DFT results

Formula & Case & Theory & Remark & Result \\
\hline
CH* on Si/Ti-terminated Ti$_5$Si$_3$(0001) & 1.44 nm² surface supercell & optB88-vdW//rev-vdW-DF2 & not checked against measurements; its magnetic state may differ from rev-vdW-DF2's; the program warned about an electronic state & average formation energy per adsorbate with respect to CH$_4$ and H$_2$ gases, 2.8 adsorbates/nm² 0.50 eV; average formation energy per adsorbate with respect to CH$_4$ and H$_2$ gases, 4.2 adsorbates/nm² 0.69 eV; average formation energy per adsorbate with respect to CH$_4$ and H$_2$ gases, 6.3 adsorbates/nm² 0.88 eV; average formation energy per adsorbate with respect to CH$_4$ and H$_2$ gases, 8.3 adsorbates/nm² 1.08 eV \\
a shorted capacitor of polar (Pca21) HfO2 (001) between Pt(111) electrodes & 8 cation planes thick, fcc Pt strained to fit the film, abrupt single-domain model, polarization counted from cubic fluorite, planes counted from the interface that the polarization points away from & r²SCAN+rVV10 & not checked against measurements; the electrode is strained by up to 6.2%; an electrode reconstructed & mean cation Bader charge q$_{Bader}$ in cation plane 7 2.66 e; mean cation Bader charge q$_{Bader}$ in cation plane 8 2.49 e \\